DFT results

Calculations on Al on Ge's site in Sr2GeO4 [Pna21] (site 4a at 0.24 0.72 0.49) with r²SCAN with HSE06 band edges yield a zero phonon line (electron capture at charge 0) of 4.03 eV, a relaxation energy (electron capture at charge 0) of 1.38 eV, a mean phonon energy (electron capture at charge 0) of 53 meV, a lower bound on the Huang Rhys factor (electron capture at charge 0) of 26.2, a classical barrier to nonradiative capture (electron capture at charge 0) of 1.27 eV and an emission peak if radiative (electron capture at charge 0) of 2.65 eV.
With r²SCAN on a learned potential's paths, we obtain for N migration by the vacancy mechanism in Mg3N2 [Ia-3] (charge: -3, path: the easiest) a migration barrier of 2.30 eV.
With r²SCAN+rVV10, we obtain for a self-trapped hole in NaP15 [P-1] a trapping energy of 0.07 eV, a level above valence band of 0.21 eV and a distortion energy of 0.14 eV.
With r²SCAN+rVV10, we obtain for the (001) face of monoclinic BiSnBS₄ [P2₁] (top layer Bi, then S) a tensile surface stress averaged over directions of 0.0 N/m.
Calculations on the (010) face of orthorhombic Ge₄TeSe₃ [Pmn2₁] (top layer Ge, then GeTeSe) with r²SCAN+rVV10 yield a tensile surface stress averaged over directions of 0.0 N/m.
Calculations on the (011) face of orthorhombic La₆Sn₂Si [Amm2] (top layer Sn, then La and, on the other side, top layer La, then Si) with r2SCAN yield a mean surface energy of 0.90 J/m² and a mean tensile surface stress averaged over directions of 0.0 N/m.
With r²SCAN+rVV10 on a learned potential's paths, we obtain for Ba vacancy hopping in orthorhombic Ba₃SiS₅ [Pnma] (ion charge: 2, path: the easiest that leads in all three directions) a migration barrier in all three directions of 1.41 eV.
With r2SCAN, we obtain for the (001) face of orthorhombic TbIrGe₂ [Immm] (top layer 2 Ge, then 2 Ir) a work function of 4.72 eV.
With r²SCAN+rVV10, we obtain for the (210) face of cubic Mg₃ZnTe₄ [P4̄3m] (top layer Te, then 2 Mg and, on the other side, top layer Te, then MgZn) a mean surface energy of 0.61 J/m², a filled surface states above valence top of 0.24 eV and a mean tensile surface stress averaged over directions of 0.5 N/m.
Calculations on monoclinic LaMo₂SbO₉ [C2/c] with r2SCAN yield a volume of 17.1 Å³/atom.
With r²SCAN+rVV10, we obtain for the (10-17) surface of GeAs2Se4 [R-3m] (ending in Se over GeAs2Se2) a tensile surface stress averaged over directions of -0.3 N/m.
With r2SCAN, we obtain for the (101) surface of HfTi2Pd4Sb4 [I-42m] (ending in half a plane of Sb over Pd) a tensile surface stress averaged over directions of 1.2 N/m.
Calculations on the (0001) face of trigonal Na₂(NH₃)₂B₁₂H₁₂ [P3̄m1] (top layer 3 H, then N and 3 H) with r²SCAN+rVV10 yield a tensile surface stress averaged over directions of -0.2 N/m.
With r2SCAN, we obtain for the (101) surface of BaRu2P2 [I4/mmm] (ending in P over Ru) an outer atoms move out from slab middle (P) of -0.03 Å.
Calculations on V_Cs in monoclinic Cs₂Ba₃Cu₂Sb₂S₁₀ [C2/m] with DD-RSH-CAM yield a transition level above valence band (-1/-2) of 2.64 eV and a transition level below conduction band (-1/-2) of 0.45 eV.
Calculations on the (001) face of orthorhombic Y₃WB₇ [Cmcm] (top layer Y, then B and, on the other side, top layer B, then B and YWB) with r2SCAN yield a mean surface energy of 2.43 J/m² and a mean tensile surface stress averaged over directions of 1.4 N/m.
Calculations on Ca vacancy in CaZr(SO4)3 [R3c] with r²SCAN with HSE06 band edges yield a zero phonon line (electron capture at charge -1) of 3.09 eV, a relaxation energy (electron capture at charge -1) of 1.67 eV, a mean phonon energy (electron capture at charge -1) of 96 meV, a lower bound on the Huang Rhys factor (electron capture at charge -1) of 17.4, a classical barrier to nonradiative capture (electron capture at charge -1) of 0.30 eV and an emission peak if radiative (electron capture at charge -1) of 1.42 eV.
Calculations on Al_Ge in orthorhombic Ba₂GeS₄ [Pnma] with r²SCAN+rVV10 with HSE06 band edges (remark: The perfect crystal gains by a distortion that a defect or a carrier set off in another calculation, so it is probably unstable at 0 K, and these numbers are for the undistorted form) yield a unpaired electrons (charge +1) of 0.00, a unpaired electrons (charge 0) of 1 and a unpaired electrons (charge -1) of 0.00.
With HSE06, we obtain for the (001) face of monoclinic Ge₃SeS₂ [P2₁/m] (top layer S, then Ge, from the bulk band edges) an electron affinity of 4.37 eV.
With HSE06, we obtain for the (201̄) face of monoclinic InSb₂S₄Cl [C2/m] (top layer S, then S, 2 Sb (out of Sb₂Cl) and 2 S, from the bulk band edges) an ionization energy of 6.45 eV.
Calculations on the Y_Al–V_O center in alpha-Al₂O₃ with HSE06 (remark: a lower state of Y_Al–v_O(+3) may be missing) yield a binding energy (positive if they attract) (Y_Al(+1) + v_O(+2) → Y_Al–v_O(+3)) of 0.79 eV.
With r²SCAN with HSE06 band edges, we obtain for Mg_Y in thortveitite-type Y₂Si₂O₇ (in the growth that favours it most) (remark: further charges may be stable) a formation energy with Fermi level in mid gap of 0.24 eV.
Calculations on Sb_Se in monoclinic BaSe₂ [C2/c] with HSE06 (remark: further charges may be stable) yield a transition level above valence band (+1/-1) of 0.84 eV and a transition level below conduction band (+1/-1) of 0.80 eV.
Measurements on CrB (Cmcm) find a work function of 3.03 eV (298 K). Calculations on the (101) face of tetragonal CrB (top layer Cr, then B and Cr) with r2SCAN yield a work function of 4.01 eV.
Calculations on the (101) face of tetragonal NbGa₃ [I4/mmm] (top layer a half-occupied layer of Ga, then Ga and Nb) with r2SCAN yield an outer atoms move out from slab middle (Ga) of -0.18 Å.
With r²SCAN+rVV10 with HSE06 band edges, we obtain for V_Te in monoclinic BiSbTe₃ [P2/m] (site 2n at 0.28 0.5 0.36) (remark: further charges may be stable) a transition level above valence band (+2/0) of 0.22 eV and a transition level below conduction band (+2/0) of 0.41 eV.
Calculations on F_O in orthorhombic Th₂O(PO₄)₂ [Cmce] (site 4a at 0 0 0) with r²SCAN with HSE06 band edges (remark: further charges may be stable) yield a unpaired electrons (charge +1) of 0.00 and a unpaired electrons (charge 0) of 1.
Calculations on the (111) face of monoclinic AgAuP₃ [C2/m] (top layer a half-occupied layer of Ag, then P) with r2SCAN yield an outer atoms move out from slab middle (Ag) of -0.93 Å.
Calculations on N_O in orthorhombic LaGaOS₂ [Pbcm] with HSE06 (remark: further charges may be stable) yield a transition level above valence band (0/-1) of 0.37 eV and a transition level below conduction band (0/-1) of 2.67 eV.
With HSE06, we obtain for the (010) face of monoclinic ScAl₃N₄ [Cm] (top layer ScAl₃N₄, then ScAl₃N₄, from the bulk band edges) an ionization energy of 5.87 eV.
Calculations on the As_Te–P_Te center in CdTe with r2SCAN yield a metastable transition level above valence band (0/-1) of 0.11 eV and a metastable transition level above valence band (-1/-2) of 0.36 eV.
Calculations on the (210) face of B1 AlN (top layer AlN, then AlN) with r2SCAN yield an outer atoms move out from slab middle (Al) of -0.08 Å and an outer atoms move out from slab middle (N) of 0.04 Å.